First-principles data

crystal; system; method; remark; result
a 6-layer stack of WSe2 in AbA BcB CaC BcB CaC AbA stacking; sites lettered from the bottom, anions in capitals; rev-vdW-DF2; not checked against measurements; "ΔV (electrostatic potential averaged over atomic sites, layer 2 − layer 1, counted from the bottom) -42.8 mV; ΔV (electrostatic potential averaged over atomic sites, layer 3 − layer 2, counted from the bottom) -51.6 mV; ΔV (electrostatic potential averaged over atomic sites, layer 4 − layer 3, counted from the bottom) 50.3 mV; ΔV (electrostatic potential averaged over atomic sites, layer 5 − layer 4, counted from the bottom) -52.3 mV; ΔV (electrostatic potential averaged over atomic sites, layer 6 − layer 5, counted from the bottom) -62.2 mV"
6L MoS₂ stack with AbA BcB AbA CaC BcB CaC stacking; sites lettered from the bottom, anions in capitals; r²SCAN+rVV10; not checked against measurements; "ΔV (electrostatic potential averaged over atomic sites, layer 2 − layer 1, counted from the bottom) -45.5 mV; sheet density of electrons donated by layer 1 to layer 2 above 1.68 ×10¹² cm⁻²; ΔV (electrostatic potential averaged over atomic sites, layer 3 − layer 2, counted from the bottom) 55.3 mV; sheet density of electrons donated by layer 2 to layer 3 above -1.78 ×10¹² cm⁻²; ΔV (electrostatic potential averaged over atomic sites, layer 4 − layer 3, counted from the bottom) 56.5 mV; sheet density of electrons donated by layer 3 to layer 4 above -1.77 ×10¹² cm⁻²"
a 4-layer stack of GaSe in AbbA CaaC AbbA BccB stacking; sites lettered from the bottom, anions in capitals; rev-vdW-DF2; not checked against measurements; "ΔV (electrostatic potential averaged over atomic sites, layer 2 − layer 1, counted from the bottom) 38.1 mV; ΔV (electrostatic potential averaged over atomic sites, layer 3 − layer 2, counted from the bottom) -25.1 mV; ΔV (electrostatic potential averaged over atomic sites, layer 4 − layer 3, counted from the bottom) -36.9 mV"
4-layer GaS with AbbA CaaC AccA CaaC stacking; sites lettered from the bottom, anions in capitals; rev-vdW-DF2; not checked against measurements; "ΔV (electrostatic potential averaged over atomic sites, layer 2 − layer 1, counted from the bottom) 23.2 mV; ΔV (electrostatic potential averaged over atomic sites, layer 3 − layer 2, counted from the bottom) -0.3 mV; ΔV (electrostatic potential averaged over atomic sites, layer 4 − layer 3, counted from the bottom) -7.9 mV"
6-layer stack of BN in Ab Ca Bc Ca Ab Bc stacking; sites lettered from the bottom, anions in capitals; optB86b-vdW; not checked against measurements; "ΔV (electrostatic potential averaged over atomic sites, layer 2 − layer 1, counted from the bottom) -117.8 mV; ΔV (electrostatic potential averaged over atomic sites, layer 3 − layer 2, counted from the bottom) -139.5 mV; ΔV (electrostatic potential averaged over atomic sites, layer 4 − layer 3, counted from the bottom) 141.0 mV; ΔV (electrostatic potential averaged over atomic sites, layer 5 − layer 4, counted from the bottom) 144.9 mV; ΔV (electrostatic potential averaged over atomic sites, layer 6 − layer 5, counted from the bottom) 117.8 mV"
AbA/BcB/CaC/AbA/BcB/AbA-stacked 6-layer WS₂; sites lettered from the bottom, anions in capitals; HSE06 on r²SCAN+rVV10 geometries; not checked against measurements; "ΔV (electrostatic potential averaged over atomic sites, layer 2 − layer 1, counted from the bottom) -41.7 mV; ΔV (electrostatic potential averaged over atomic sites, layer 3 − layer 2, counted from the bottom) -49.3 mV; ΔV (electrostatic potential averaged over atomic sites, layer 4 − layer 3, counted from the bottom) -49.7 mV; ΔV (electrostatic potential averaged over atomic sites, layer 5 − layer 4, counted from the bottom) -49.3 mV; ΔV (electrostatic potential averaged over atomic sites, layer 6 − layer 5, counted from the bottom) 41.1 mV"